DFT results

BiSbO₄ [I4₁/a] by HSE06 hybrid DFT -> formation energy -1.26 eV per atom